Calculated properties

| formula | functional | remark | result |
|---|---|---|---|
| KTaO$_{3}$/KTa$_{0.25}$Sb$_{0.75}$O$_{3}$ on NaTaO$_{3}$(001) | a dielectric-dependent hybrid+SOC | this method failed a lab check: barrier for electrons | electron barrier from the first layer into the second -0.518 eV |
| Si$_{0.875}$Ge$_{0.125}$/Si on Si$_{0.875}$Ge$_{0.125}$(001) | HSE06+SOC | - | electron barrier from the first layer into the second -0.100 eV; hole barrier from the first layer into the second 0.0765 eV; calculated first layer's gap 1.07 eV; calculated second layer's gap 1.05 eV |